Simulation summary

InGaS2 in P-1, triclinic
functional: r2SCAN+rVV10
ΔE_f: -0.66 eV atom⁻¹

Sr2Po5Te in P4/mmm
functional: the learned potential PET-MAD, at its own relaxed structure and not DFT's
volume after relaxation with a machine learning potential: 38.42 Å3/atom
MLIP formation energy (MLIP-relaxed structures): -0.877 eV atom⁻¹

K3Na2LiSb2 in P63/mmc
functional: r2SCAN+rVV10
V/N: 35.5 Å3/atom

Nd6Ti8O25 in P-1, triclinic
functional: DFT-HSE06
remark: 4f levels left out
calculated E_g^dir: 3.84 eV

θ-CuAl2 in I4/mcm
functional: r2SCAN+rVV10
calculated bandgap energy: 0.00 eV
measured: band gap 0 eV (Al2Cu type, a metal, no gap)

Pa14Ni8Cu42Al in P-6
functional: DFT-r2SCAN
smallest principal value of the plasma frequency tensor: 1.02 eV
ω_p (maximum over directions): 1.17 eV
plasma energy along the a direction: 1.02 eV
ω_p (E ∥ b): 1.02 eV
plasma energy along the c direction: 1.17 eV
square root of the Fermi-surface average of v_F²: 1.04 10⁵ m/s

Ca2YOF5 in Imm2
functional: DFT-r2SCAN
magnetic moment: 0.00 Bohr magnetons per atom

W2O3(BO3)2 in Pba2, orthorhombic
functional: DFT-HSE06
calculated bandgap energy: 3.88 eV

Ir2BeGa in Fm-3m, cubic
functional: DFT-r2SCAN
V/N: 12.4 Å3/atom

In2ZrBr6 in P4/mnc
functional: r2SCAN+rVV10 with independent particles and HSE06's gap, where absorption reaches 1 per μm
absorption onset (α = 1 μm⁻¹): 3.16 eV

BaNi2Si in P6_3/mmc, hexagonal
functional: phonons alone in PBEsol, at 300 K
electron MFP at 300 K: 4.7 nm

CaYSe2 in R-3m
functional: DFT-r2SCAN
minimum plasma frequency over polarization directions: 3.59 eV
total solar absorptance of a smooth, flat surface: 53 %
plasmonic FOM (−Re ε/Im ε) at 633 nm: 0.04
reflectance at 633 nm: 22 %
visible light transmittance of a 10 nm thick film: 88 %